- MnAsS4 in C2/m: rVV10 net magnetic moment μ 0.4 μ_B/atom
- Mn3N in P-6m2, (11-20) surface, 5.1 Å film: DFT-HSE06 (remark: doubtful: the result may owe much to the strain of another method's geometry) net magnetic moment μ 3.0 μ_B/atom
- CrTi2ZrN4 in R3m, (11-20) surface, 6.1 Å film: HISS net magnetic moment μ 0.4 μ_B/atom
- Rb2MgMnF6 in P4/mmm: mBEEF (remark: not the ground state) net magnetic moment μ 0.5 μ_B/atom
- NiI3 in R-3: HSE06+D3(BJ) net magnetic moment μ 0.3 μ_B/atom
- Co5NiGa6, (010)-oriented film, t_film ≈ 12 Å, surface ∥ parent {110}_cubic: DFT-HSE06 net magnetic moment μ 0.6 μ_B/atom
- RbCrF6 in R-3, (11-20) slab, t_film = 7.5 Å: rMS-RPBEl net magnetic moment μ 0.1 μ_B/atom
- PbMn2I6 in C2/m, nanosheet, 1-layer: MS0 net magnetic moment μ 1.1 μ_B/atom
- Hf2VSnSe8 in P2/m, nanosheet, thickness of 2 layers: r2SCAN+rVV10 (remark: not the ground state) net magnetic moment μ 0.1 μ_B/atom
- MnFe2Co3 in Cmmm, (010) slab, t_film = 4.0 Å: DFT-HSE06 (remark: doubtful: the cells may be in different spin or electronic states, so their differences needn't come from the stated change) net magnetic moment μ 2.6 μ_B/atom
- MnAuO3 in P21/m, (100) surface, 17.8 Å film: DFT-HSE06 (remark: not the ground state) net magnetic moment μ 0.7 μ_B/atom
- RuTlF6 in R-3m, (11-20) slab, t_film = 7.7 Å: DFT-HSE06 net magnetic moment μ 0.4 μ_B/atom